{"formula": "TiCuGe", "sg": "Pnma", "xc": "r2SCAN", "modulus of rigidity (G) [GPa]": 64.4, "elastic modulus (E) [GPa]": 169}
{"formula": "LaMgSiPS₆", "sg": "R3", "xc": "r2SCAN", "modulus of rigidity (G) [GPa]": 10, "elastic modulus (E) [GPa]": 25}
{"formula": "Y₃Ge₅Br", "sg": "Pmmn", "xc": "r2SCAN+rVV10", "modulus of rigidity (G) [GPa]": 47, "elastic modulus (E) [GPa]": 114}
{"formula": "CaWO4", "sg": "Pbcn", "lab value": "CaWO4 (I41/a): shear modulus 37 GPa, Young's modulus 96 GPa", "xc": "r2SCAN", "modulus of rigidity (G) [GPa]": 35, "elastic modulus (E) [GPa]": 91}
{"formula": "NaCaMgZrCo3Si3", "sg": "P4/nmm", "xc": "r2SCAN+rVV10", "modulus of rigidity (G) [GPa]": 39, "elastic modulus (E) [GPa]": 91}
{"formula": "GdAs23Te12Se24", "sg": "Cm", "xc": "r2SCAN+rVV10", "modulus of rigidity (G) [GPa]": 17, "elastic modulus (E) [GPa]": 43}
{"formula": "Sb4TeSe5", "sg": "C2/m", "xc": "r2SCAN+rVV10", "modulus of rigidity (G) [GPa]": 22, "elastic modulus (E) [GPa]": 54}
{"formula": "sodium peroxide (Na₂O₂)", "sg": "P6̄2m", "xc": "PBEsol", "modulus of rigidity (G) [GPa]": 32, "elastic modulus (E) [GPa]": 79}
{"formula": "RbCa3FeTa3O13", "sg": "P21", "xc": "r2SCAN", "modulus of rigidity (G) [GPa]": 35, "elastic modulus (E) [GPa]": 94}
{"formula": "Ca₄PtO₆", "sg": "R3̄c", "xc": "r2SCAN", "modulus of rigidity (G) [GPa]": 56, "elastic modulus (E) [GPa]": 145}
{"formula": "RaBaGaTaO₆", "sg": "F4̄3m", "xc": "r2SCAN", "modulus of rigidity (G) [GPa]": 86, "elastic modulus (E) [GPa]": 219}
{"formula": "Cu2Sb-type manganese aluminum germanide", "xc": "r2SCAN", "modulus of rigidity (G) [GPa]": 72, "elastic modulus (E) [GPa]": 177}
{"formula": "Be₃AlPON₄", "sg": "P2₁", "xc": "r2SCAN+rVV10", "modulus of rigidity (G) [GPa]": 168, "elastic modulus (E) [GPa]": 403}
{"formula": "CuMn₂AlO₆", "sg": "P1̄", "xc": "r2SCAN+U", "modulus of rigidity (G) [GPa]": 52, "elastic modulus (E) [GPa]": 135}
{"formula": "Sc₃ZrN₄", "sg": "Cmmm", "xc": "r2SCAN", "modulus of rigidity (G) [GPa]": 175, "elastic modulus (E) [GPa]": 417}
{"formula": "ScTe₃", "sg": "P3̄m1", "xc": "r2SCAN+D4", "modulus of rigidity (G) [GPa]": 11, "elastic modulus (E) [GPa]": 29}